DFT results

Q: What does r2SCAN give for Nb segregant at the N-terminated Cu(111)/TiN(111) coincidence interface (1 solute per 0.66 nm², 4:3 surface unit cell match, twist angle 30°, TiN strain -2.4% and -2.4%) (remark: not checked against measurements; an idealized interface, with no sites tried inside the TiN; may depend strongly on the coverage; the two sides sheared, so it depends on the coverage)?
A: The surface segregation energy, substitutional solute in bulk Cu to the Cu fracture surface, negative if bound is -0.03 eV.

Task: estimate the r2SCAN result for Mn at the Ta-terminated Cu(111)/B1-TaN(111) coincidence interface (1 solute per 0.72 nm², 13:9 surface unit cell match, twist angle 13.9°, TaN strain -2.3% and -2.3%) (remark: not checked against measurements; an idealized interface, with no sites tried inside the TaN; the partner has distorted; the conductor would break within itself first).
Answer: ΔE_seg^s, bulk Cu substitutional site → TaN fracture surface (negative if segregation is favored) -0.08 eV